Simulation summary

Within DFT-HSE06, CoNb$_2$O$_6$ in C2/m is found to have a density of 5.123 g/cm³, an average nearest-neighbour interatomic distance of 1.860 Å, an a-axis lattice constant of 9.818 Å, a unit-cell edge length b of 3.750 Å, a c lattice constant of 6.614 Å and an angle β between the conventional lattice vectors a and c of 114.9 deg. Experiment gives CoNb2O6 (Pbcn) a density of 5.56 g/cm³.
NaAgI$_6$ in P$\bar{1}$ was studied in DFT-HSE06, where its density equals 3.973 g/cm³, its average nearest-neighbour interatomic distance equals 2.762 Å, its a-axis lattice constant equals 4.740 Å, its unit-cell edge length b equals 7.678 Å, its c lattice constant equals 10.43 Å and its avg. NN distance at the Ag site (4 neighbors) equals 2.690 Å.
Within SevenNet-l3i5 (machine-learned potential), LaAuSeSO$_8$ in P3m1 is found to have a lowest q = 0 optical phonon frequency ν$_{opt}$ (minus sign if imaginary) of -87.91 cm^-1.
C$_6$H$_{11}$NO$_2$ in Pna2$_1$ (under 2 GPa) was studied in rVV10, where its electron band mass equals 1.96 m₀.
Within HISS, C$_6$H$_6$N$_4$O$_2$ in P$\bar{1}$ (under biaxial strain of +2% in the (100) plane, other dimensions fixed) (remark: doubtful) is found to have an electron band mass of 2.13 m₀.
Within DFT-r2SCAN, C$_4$H$_{10}$Cl$_2$N$_{10}$Zn in C2/c (under 16 GPa) is found to have a reciprocal of the direction-averaged inverse hole effective mass of 2.264 m₀.
Within TPSS, IrNiSi in P4/nmm is found to have a N(E) within ~0.2 eV of E$_F$ of 0.786 states/eV per atom.
Within DFT-r2SCAN, RbPbBi in P63mc (on the lattice of RbSnBi) is found to have a calculated E$_g$ of 0.26 eV.
Within vdW-DF-cx, Re4Fe2PtCo3 in P4mm (remark: doubtful) is found to have a magnetic moment of 0.24 Bohr magnetons per atom.
Within DFT-PBEsol, PbZrN$_2$ in R$\bar{3}$m (in the CaZrN$_2$ lattice) is found to have an elastic constant C$_{44}$ of 138.2 GPa, an isotropic Poisson ratio (VRH) of 0.294, a speed of sound (longitudinal, polycrystalline) of 6.344 km s⁻¹, a v$_t$ (polycrystal) of 3.427 km s⁻¹ and a Debye temperature from elastic wave velocities of 484.4 K.
B2 TiAu (under 5 GPa) was studied in r2SCAN+rVV10, where its calculated E$_g$ equals 0.00 eV.
BaIn$_6$Sn$_2$ in P4/mmm was studied in DFT-HSE06, where its lowest q = 0 optical phonon frequency ν$_{opt}$ (minus sign if imaginary) equals 19.40 cm^-1.
Within rVV10, P$_4$SO$_6$ in P2$_1$/c (under 1 GPa) is found to have an atomic volume of 15.2 Å³ per atom.
PtRu$_8$ in I4/mmm was studied in DFT-PBEsol, where its N(E) within ~0.2 eV of E$_F$ equals 1.039 states/eV per atom.
Within optB88-vdW, SnS in P2$_1$/m is found to have an electron band mass of 0.21 m₀. In experiments on SnS (Pnma), the electron mass is 0.45 m_e (density-of-states, approximate).
In$_2$Ga$_2$Sb$_3$As in R3m was studied in vdW-DF-C09, where its N(E) within ~0.2 eV of E$_F$ equals 0.075 states/eV per atom.
Within r2SCAN-L, Ge$_2$Si in I4/mmm (optimized from the MoSi$_2$ prototype) is found to have an atomic volume of 19.5 Å³ per atom.
Within DFT-HSE06, YbLa2O4I in P4/mmm (+1% biaxial strain in the (001) plane) is found to have an atomic volume of 19.7 Å³ per atom.
Within rev-vdW-DF2, C$_3$Se$_2$ in Cmce is found to have a formation energy from the elements of 0.86 eV atom⁻¹.
Mg4La2PtCd in Amm2 was studied in DFT-PBEsol, where its formation energy from the elements equals -0.41 eV atom⁻¹.
Within DFT-PBEsol, HgSnBi$_2$ in P4/mmm is found to have an atomic volume of 27.5 Å³ per atom.
Within SCAN+rVV10, SnSiO$_4$ in P312 ((0001) in-plane biaxial strain of -3%) is found to have an electron band mass of 0.58 m₀.
Within HISS, CuY$_2$PSe$_2$ in I$\bar{4}$m2 is found to have a calculated smallest valence-to-conduction band gap at the same k-point of 2.490 eV.
Within DFT-HSE06, GeO in P4/nmm is found to have an onset energy of strong light absorption (abs. coeff. 10/μm) of 3.363 eV, a R(589 nm) of 20.03 %, a RI at 589 nm of 2.620, an extinction coefficient k at 589 nm of 0.000, a RI at 193 nm of 2.476 and an extinction coefficient k at 193 nm of 1.076. In experiments on GeO (amorphous), the refractive index is 1.78.
Within vdW-DF-C09, SnSe in P2$_1$/m (uniaxial [100] strain of -2%) is found to have an electron band mass of 0.21 m₀.
Within DFT-r2SCAN, Ca$_2$ScIn$_9$ in I4/mmm is found to have a N(E) within ~0.4 eV of E$_F$ of 0.458 states/eV per atom.
Within DFT-PBEsol, MnFe$_2$ in Fmmm (under biaxial strain of +1.6% in the (001) plane, other dimensions fixed) is found to have a N(E) within ~0.2 eV of E$_F$ of 1.194 states/eV per atom, a mean Fermi speed of 2.962 10⁵ m/s, a spin polarisation of the electronic states near the Fermi level of 48.20 %, a maximum atom-resolved spin moment of 2.122 Bohr magnetons, a ΔE vs. the undeformed cell of 9.269 meV/atom and a mean biaxial stress (tension positive) of 8.306 GPa.
Within DFT-HSE06, Cs$_2$Hg$_2$Te$_3$ in C2/m (sheared by +3% between the [100] and [010] axes) is found to have a calculated E$_g$ of 0.87 eV.
NaLiTa$_2$S$_4$ in P$\bar{3}$m1 was studied in DFT-HSE06, where its elastic constant C$_{13}$ equals 39.40 GPa, its elastic constant C$_{33}$ equals 149.0 GPa, its elastic constant C$_{44}$ equals 47.71 GPa, its isotropic Poisson ratio (VRH) equals 0.224, its speed of sound (longitudinal, polycrystalline) equals 5.147 km s⁻¹ and its v$_t$ (polycrystal) equals 3.072 km s⁻¹.
SiO$_2$ in P6$_3$22 was studied in SCAN, where its electron band mass equals 0.58 m₀. In the lab, SiO2 (amorphous) shows an electron mass of 0.5 m_e (film, tunnelling effective mass, thermally grown thin oxide, Fowler-Nordheim tunnelling).
Within DFT-r2SCAN, CdNb$_2$O$_6$ in C2/m ((001) in-plane biaxial strain of -2.4%) is found to have a longest Cd bond length in the first coordination shell of 2.355 Å and an ε$_⊥$ (normal to the (001) plane) of 2.603 %.
Within DFT-r2SCAN, PdNiGe$_2$ in P2$_1$/m (uniaxial [001] strain of -2.4%) is found to have a N(E) within ~0.2 eV of E$_F$ of 0.305 states/eV per atom, a ΔE vs. the undeformed cell of 3.348 meV/atom and an axial stress under uniaxial loading (tensile positive) of -2.942 GPa.